First-principles data

a-InZnO (In:Zn = 2:1), In atom (bonded to 5 O at 2.09 to 2.24 Å), sample 2, generated by quenching, no defect introduced
functional: HSE06 on r2SCAN geometries
remark: such values missed their lab check, which had only other elements; a learned potential made the glass; the sign means little, as η is near 1
C_Q(¹¹⁵In): -88 MHz

amorphous phase of In-Ga-Zn-O with 10:1:1 cation stoichiometry, In atom (bonded to 5 O at 2.07 to 2.17 Å) (the higher in coupling of 2 such), sample 2, generated by quenching, no defect introduced
functional: r2SCAN meta-GGA
remark: such values missed their lab check, which had only other elements; a learned potential made the glass
C_Q(¹¹⁵In): 245 MHz
quadrupole asymmetry parameter η: 0.64

amorphous In-Zn oxide (In:Zn = 1:3), In atom (bonded to 6 O; 3.31 Å from the defect) at interstitial H (charge -1; as H on metal; nearest metals Zn at 1.6 Å, Zn at 1.7 Å, Zn at 2.6 Å, Zn at 2.6 Å and Zn at 2.8 Å)
functional: HSE06 on r2SCAN geometries
remark: such values missed their lab check, which had only other elements; a learned potential made the glass; usually not the lowest form at this charge; includes a lasting rearrangement of the glass
C_Q(¹¹⁵In): 148 MHz

a-InGaO (In:Ga = 3:1), In atom (bonded to 6 O at 2.10 to 2.40 Å), sample 4, generated by quenching, no defect introduced
functional: r2SCAN with semicore states
remark: such values missed their lab check, which had only other elements; a learned potential made the glass; the sign means little, as η is near 1
C_Q(¹¹⁵In): 234 MHz

amorphous phase of In-Ga-Zn-O with 4:2:3 cation stoichiometry, In atom (neighbours O at 2.12, 2.12, 2.22, 2.23 and 2.41 Å; H at 1.78 Å; nearest metal Ga at 3.33 Å; 1.78 Å from the defect) at an O vacancy holding two H (charge 0; as two H on metals; the missing O was bonded to 3 In; nearest metals In at 2.0 Å, In at 2.2 Å, In at 2.3 Å, Ga at 3.0 Å and Zn at 3.1 Å)
functional: HSE06 on r2SCAN geometries
remark: such values missed their lab check, which had only other elements; a learned potential made the glass
C_Q(¹¹⁵In): 289 MHz
quadrupole asymmetry parameter η: 0.84

amorphous phase of In-Ga-Zn-O with 3:1:2 cation stoichiometry, In atom (bonded to 5 O and 1 H; to 6 O without the defect; 2.14 Å from the defect) at an O vacancy holding one H (charge +1; as H on metal; the missing O was bonded to 4 In; nearest metals In at 2.1 Å, In at 2.3 Å, In at 2.3 Å, In at 2.5 Å and Ga at 3.5 Å)
functional: LAK on r2SCAN geometries
remark: such values missed their lab check, which had only other elements; a learned potential made the glass
C_Q(¹¹⁵In): -96 MHz

amorphous InGaZnO4, In atom (bonded to 5 O; 3.72 Å from the defect) at an O vacancy holding one H (charge -1; as H on metal; the missing O was bonded to 1 Ga and 3 Zn; nearest metals Zn at 1.8 Å, Zn at 1.9 Å, Zn at 2.0 Å, Ga at 3.0 Å and In at 3.3 Å)
functional: LAK on r2SCAN geometries
remark: such values missed their lab check, which had only other elements; a learned potential made the glass; it may ionize in a larger cell; metals trap two of the electrons, and in HSE06 such forms are almost never as stable as charge +1; the sign means little, as η is near 1
C_Q(¹¹⁵In): 311 MHz

amorphous In-Ga-Zn oxide (In:Ga:Zn = 3:2:1), In atom (bonded to 5 O; 3.79 Å from the defect) at an O vacancy (charge 0; the missing O was bonded to 2 In and 1 Ga; nearest metals In at 1.8 Å, In at 2.3 Å, Ga at 2.6 Å, Ga at 3.0 Å and Ga at 3.3 Å)
functional: LAK on r2SCAN geometries
remark: such values missed their lab check, which had only other elements; a learned potential made the glass; it may ionize in a larger cell
C_Q(¹¹⁵In): -159 MHz

amorphous-phase In$_{2}$O$_{3}$, In atom (bonded to 5 O at 2.09 to 2.15 Å), sample 2, generated by quenching, no defect introduced
functional: r2SCAN with semicore states
remark: such values missed their lab check, which had only other elements; a learned potential made the glass
C_Q(¹¹⁵In): 295 MHz

amorphous phase of In-Ga-Zn-O with 5:1:6 cation stoichiometry, In atom (bonded to 5 O; 2.40 Å from the defect) at interstitial H (charge -1; as a hydroxyl; nearest metals Zn at 2.1 Å, In at 2.4 Å, Zn at 2.5 Å, Zn at 2.6 Å and Zn at 2.9 Å)
functional: r2SCAN meta-GGA
remark: such values missed their lab check, which had only other elements; a learned potential made the glass; the structure isn't a minimum in HSE06; it may ionize in a larger cell; metals trap two of the electrons, and in HSE06 such forms are almost never as stable as charge +1; includes a lasting rearrangement of the glass
C_Q(¹¹⁵In): 245 MHz
quadrupole asymmetry parameter η: 0.52

amorphous phase of In-Ga-Zn-O with 2:1:1 cation stoichiometry, In atom (bonded to 5 O at 2.07 to 2.25 Å), sample 4, generated by quenching, no defect introduced
functional: r2SCAN meta-GGA
remark: such values missed their lab check, which had only other elements; a learned potential made the glass
C_Q(¹¹⁵In): -128 MHz
quadrupole asymmetry parameter η: 0.59

amorphous phase of In-Ga-Zn-O with 1:1:4 cation stoichiometry, In atom (bonded to 5 O at 2.12 to 2.46 Å), sample 1, generated by quenching, no defect introduced
functional: r2SCAN meta-GGA
remark: such values missed their lab check, which had only other elements; a learned potential made the glass
C_Q(¹¹⁵In): -198 MHz
quadrupole asymmetry parameter η: 0.52

a-InZnO (In:Zn = 5:1), In atom (bonded to 6 O; to 5 O without the defect; 2.84 Å from the defect) at interstitial H (charge -1; as a hydroxyl; nearest metals In at 2.7 Å, In at 2.8 Å, In at 2.8 Å, In at 2.8 Å and In at 2.9 Å)
functional: HSE06 on r2SCAN geometries
remark: such values missed their lab check, which had only other elements; a learned potential made the glass; metals trap two of the electrons, and in HSE06 such forms are almost never as stable as charge +1; includes a lasting rearrangement of the glass
C_Q(¹¹⁵In): 204 MHz

amorphous phase of In-Ga-Zn-O with 4:1:1 cation stoichiometry, In atom (bonded to 5 O; 2.44 Å from the defect) at interstitial H (charge -1; as a hydroxyl; nearest metals In at 2.4 Å, In at 2.4 Å, In at 2.5 Å, In at 2.9 Å and Ga at 3.0 Å)
functional: HSE06 on r2SCAN geometries
remark: such values missed their lab check, which had only other elements; a learned potential made the glass; metals trap two of the electrons, and in HSE06 such forms are almost never as stable as charge +1; includes a lasting rearrangement of the glass
C_Q(¹¹⁵In): -266 MHz

amorphous In-Ga-Zn oxide (In:Ga:Zn = 2:2:1), In atom (bonded to 6 O at 2.14 to 2.30 Å), defect-free, quenched sample 1
functional: r2SCAN with semicore states
remark: such values missed their lab check, which had only other elements; a learned potential made the glass
C_Q(¹¹⁵In): 173 MHz

amorphous phase of In-Ga-Zn-O with 2:1:3 cation stoichiometry, In atom (bonded to 6 O; to 5 O without the defect; 3.88 Å from the defect) at an O vacancy (charge 0; the missing O was bonded to 1 In, 1 Ga and 2 Zn; nearest metals Ga at 1.7 Å, In at 1.9 Å, Zn at 2.0 Å, Zn at 2.6 Å and Ga at 2.8 Å)
functional: LAK on r2SCAN geometries
remark: such values missed their lab check, which had only other elements; a learned potential made the glass; it may ionize in a larger cell
C_Q(¹¹⁵In): 128 MHz

amorphous phase of In-Ga-Zn-O with 5:1:3 cation stoichiometry, In atom (bonded to 6 O at 2.16 to 2.37 Å), sample 1, generated by quenching, no defect introduced
functional: r2SCAN with semicore states
remark: such values missed their lab check, which had only other elements; a learned potential made the glass
C_Q(¹¹⁵In): -165 MHz

amorphous phase of In-Ga-Zn-O with 1:3:6 cation stoichiometry, In atom (bonded to 5 O; 2.68 Å from the defect) at interstitial H (charge +1; as a hydroxyl; nearest metals Zn at 2.5 Å, Zn at 2.5 Å, In at 2.7 Å, Ga at 2.9 Å and Zn at 3.0 Å)
functional: LAK on r2SCAN geometries
remark: such values missed their lab check, which had only other elements; a learned potential made the glass; the structure isn't a minimum in HSE06
C_Q(¹¹⁵In): 161 MHz

amorphous phase of In-Ga-Zn-O with 1:3:2 cation stoichiometry, In atom (neighbours O at 2.05, 2.06 and 2.21 Å; H at 1.73 Å; nearest metal Ga at 3.05 Å; 1.73 Å from the defect) at interstitial H (charge -1; as H on metal; nearest metals In at 1.7 Å, Zn at 1.9 Å, Ga at 2.3 Å, Ga at 2.9 Å and In at 3.3 Å)
functional: r2SCAN meta-GGA
remark: such values missed their lab check, which had only other elements; a learned potential made the glass; usually not the lowest form at this charge
C_Q(¹¹⁵In): 380 MHz
quadrupole asymmetry parameter η: 0.86

amorphous In-Ga oxide (In:Ga = 1:2), In atom (bonded to 6 O; 2.24 Å from the defect) at an O vacancy (charge +2; the missing O was bonded to 1 In and 2 Ga; nearest metals Ga at 1.7 Å, Ga at 1.9 Å, In at 2.2 Å, In at 3.2 Å and Ga at 3.5 Å)
functional: HSE06 on r2SCAN geometries
remark: such values missed their lab check, which had only other elements; a learned potential made the glass
C_Q(¹¹⁵In): 140 MHz

amorphous phase of In-Ga-Zn-O with 1:1:2 cation stoichiometry, In atom (bonded to 6 O; 2.24 Å from the defect) at an O vacancy (charge +2; the missing O was bonded to 3 In and 1 Zn; nearest metals In at 2.1 Å, In at 2.2 Å, Zn at 2.4 Å, In at 2.8 Å and Zn at 3.5 Å)
functional: r2SCAN meta-GGA
remark: such values missed their lab check, which had only other elements; a learned potential made the glass; includes a lasting rearrangement of the glass
C_Q(¹¹⁵In): 260 MHz
quadrupole asymmetry parameter η: 0.33

amorphous In-Ga-Zn oxide (In:Ga:Zn = 2:3:1), In atom (bonded to 5 O at 2.04 to 2.33 Å), defect-free, quenched sample 2
functional: r2SCAN with semicore states
remark: such values missed their lab check, which had only other elements; a learned potential made the glass
C_Q(¹¹⁵In): -240 MHz

amorphous In-Zn oxide (In:Zn = 1:1), In atom (bonded to 6 O; 2.59 Å from the defect) at interstitial H (charge +1; as a hydroxyl; nearest metals In at 2.6 Å, Zn at 2.6 Å, In at 2.7 Å, In at 2.9 Å and In at 3.0 Å)
functional: LAK on r2SCAN geometries
remark: such values missed their lab check, which had only other elements; a learned potential made the glass; includes a lasting rearrangement of the glass
C_Q(¹¹⁵In): -200 MHz

amorphous In-Ga-Zn oxide (In:Ga:Zn = 2:1:2), In atom (with a share of the trapped electrons; neighbours O at 2.17, 2.24, 2.24 and 2.30 Å; nearest metal Zn at 2.71 Å; 3.9 Å from the defect) at interstitial H (charge -1; as a hydroxyl; nearest metals In at 2.6 Å, Zn at 2.7 Å, In at 2.7 Å, In at 2.7 Å and In at 2.8 Å)
functional: r2SCAN meta-GGA
remark: such values missed their lab check, which had only other elements; a learned potential made the glass; it may ionize in a larger cell; metals trap two of the electrons, and in HSE06 such forms are almost never as stable as charge +1; includes a lasting rearrangement of the glass
C_Q(¹¹⁵In): -259 MHz
quadrupole asymmetry parameter η: 0.51